Calculated properties

| formula | system | method | remark | change in electron barrier height at the top interface relative to the stoichiometric interface [eV] |
|---|---|---|---|---|
| (001)-oriented polar orthorhombic Hf$_{0.5}$Zr$_{0.5}$O$_{2}$ (space group Pca2_1) between short-circuited (110)-oriented tungsten electrodes | 8 cation planes thick, ordered alloy, bcc W strained to fit the film, abrupt single-domain model, polarization counted from cubic fluorite, with 1/2 O removed and 1/2 N added for each outermost cation at its top interface, polarized toward the top interface | r2SCAN+rVV10 | not checked against measurements | -0.68 |